harmonic transition-state theory on rev-vdW-DF2 predicts that the reaction Ir(C2H4)(Cp)* → Ir(C2H4)* + (Cp)* on Ir(111) (remark: this method missed its lab check on barriers) has a log10 of the reverse reaction rate per site in s⁻¹ at unit coverages and 300 °C of 6.3. harmonic transition-state theory on RPBE//rev-vdW-DF2 gives the reaction Ru(C2H5)Cp(CO)2* + O* → Ru(C2H5)Cp(CO)* + CO2* on Ru(10-11) (remark: a bond is so stretched that an adsorbate may be little more than its pieces; the saddle is only one stage's, and another may be higher; the barrier may be far too high, as the path may not begin at the reactant's lowest pose; DFT didn't follow the whole path) a log10 of the reverse reaction rate per site in s⁻¹ at unit coverages and 300 °C of -3.2. harmonic transition-state theory on rev-vdW-DF2 predicts that SiI<sub>3</sub>CH<sub>3</sub>* → SiI<sub>2</sub>CH<sub>3</sub>* + I* on Mo(110) (remark: this method missed its lab check on barriers; it probably has a faster way to split; no saddle, as the path falls straight to the products; a reactant or product has no intact minimum; further bonds break past the saddle) has a log10 of the reverse reaction rate per site in s⁻¹ at unit coverages and 300 °C of -9.7. harmonic transition-state theory on r2SCAN+rVV10//rev-vdW-DF2 predicts that the reaction Rh(C2H4)2(Cp)* → Rh(cyclo[CCHCHCHCH])(C2H4)2* + H* on Rh(111) (remark: the same calculation in rev-vdW-DF2 missed its lab check on barriers; an adsorbate's ring lies on the surface, and has nearly left its metal; the slab's lower magnetic state isn't used) has a log10 of the reverse reaction rate per site in s⁻¹ at unit coverages and 300 °C of -9.2. harmonic transition-state theory on r2SCAN+rVV10//rev-vdW-DF2 gives the elementary step SiH<sub>2</sub>I<sub>2</sub>* → SiH<sub>2</sub>I* + I* on NiSi(111) (Ni/Si termination, PF<sub>3</sub> precoverage 2.6 nm⁻²) (1.16 nm² of surface per periodic cell) (remark: the same calculation in rev-vdW-DF2 missed its lab check on clean surfaces' barriers; the layer rearranges into a higher form than its reference, and a lower one may exist) a log10 of the reverse reaction rate per site in s⁻¹ at unit coverages and 300 °C of -7.5. harmonic transition-state theory on optB88-vdW//rev-vdW-DF2 predicts that the reaction Co(tmeda)Cl2* → Co(CH3N(CH3)CH2CHN(CH3)CH3)Cl2* + H* on Co(0001) (tmeda: tetramethylethylenediamine) (remark: the same calculation in rev-vdW-DF2 missed its lab check on barriers; the barrier may be far too high, as the path may not begin at the reactant's lowest pose; it probably has a faster way to split; further bonds break past the saddle) has a log10 of the reverse reaction rate per site in s⁻¹ at unit coverages and 300 °C of -3.7 and a log10 γ at 300 °C, γ = reaction probability per gas-surface collision of -3.1. harmonic transition-state theory on r2SCAN+rVV10//rev-vdW-DF2 gives the decomposition of adsorbed SiCl<sub>2</sub>I<sub>2</sub> to adsorbed SiClI<sub>2</sub> and adsorbed Cl on silicon-terminated HfSi(210) (indexed with b < c < a) (remark: the same calculation in rev-vdW-DF2 missed its lab check on barriers; it probably has a faster way to split) a log10 of the reverse reaction rate per site in s⁻¹ at unit coverages and 300 °C of -0.5 and a log10 γ at 300 °C, γ = reaction probability per gas-surface collision of 0.0.